DFT results

Crystal & Case & Theory & Remark & Lower-bound log₁₀ uptake-rate ratio, Si$_3$N$_4$/SiO$_2$, at 150 °C & Lower-bound log₁₀ uptake-rate ratio, Si$_3$N$_4$/SiO$_2$, at 250 °C & Lower-bound log₁₀ uptake-rate ratio, Si$_3$N$_4$/SiO$_2$, at 350 °C & Upper end of the estimated range of log10 of the Si$_3$N$_4$-to-SiO$_2$ uptake rate ratio at 150 °C & Upper end of the estimated range of log10 of the Si$_3$N$_4$-to-SiO$_2$ uptake rate ratio at 250 °C & Upper end of the estimated range of log10 of the Si$_3$N$_4$-to-SiO$_2$ uptake rate ratio at 350 °C \\
\hline
a-Si$_3$N$_4$ with 4.3×10¹⁴ cm⁻² NH$_2$ and 4.3×10¹⁴ cm⁻² NH versus a-SiO$_2$ with 4.1×10¹⁴ cm⁻² OH & initial uptake of tricarbonyl(trimethylenemethane)ruthenium with no inhibitor, precursor gas at 10 Pa & transition-state theory on optB88-vdW//r2SCAN+rVV10 (no better than guessing on published processes) & r2SCAN+rVV10 missed its lab check on sticking probabilities; first steps on ideal surfaces, not a film's selectivity; one patch of a glass that a learned potential made; the limits are for a further step that takes 1 s or no time; the reference surface relaxed to a lower form; the slab has a lower form; this approach missed its lab check on selectivity & -7.1 & -7.1 & -5.7 & -2.3 & 0.5 & 2.6 \\